{"formula": "HfNiPtCu", "sg": "I-4m2", "xc": "r²SCAN", "resistivity times mean free path along worst axis [×10⁻¹⁶ Ω m²]": 17.3}
{"formula": "Y6ReO12", "sg": "R-3", "xc": "r²SCAN", "other spins edge below the valence band top [eV]": 1.89, "other spins edge above the conduction band bottom [eV]": 0.33}